formula, theory, remark, "relative energy of substitutional Ga, referenced to the most stable Ga state there [eV]", excess energy of the Ga_Ru–V_Ru defect complex over the most favorable Ga state there [eV]
gallium diffusion in the Ru lattice, GGA-PBEsol, the same calculation in r2SCAN missed its lab check, 0.00, 2.70